DFT results

formula, symmetry, theory, "lattice contribution to the thermal conductivity along a at 300 K (Boltzmann transport, r2SCAN functional) [W/(m K)]", "κ_L along b at 300 K (r2SCAN, phonon BTE) [W/(m K)]", "κ_L,c(300 K) from DFT (r2SCAN) + phonon BTE [W/(m K)]", phonon MFP at 50% of cumulative κ_L at 300 K from the Boltzmann transport equation with r2SCAN [nm], "isotopically pure average lattice thermal conductivity at 300 K (r2SCAN, BTE) [W/(m K)]", four-phonon scattering fraction for heat-carrying modes at 300 K from the Boltzmann transport equation with r2SCAN [%]
S2 Sr1, "I4/mcm, #140", r2SCAN, 4.83, 4.83, 4.31, 21.8, 4.68, 7.3
Ac3 O6 Tl1, "Cmc21, #36", r2SCAN, 2.45, 2.42, 3.71, 53.2, 2.86, 6.6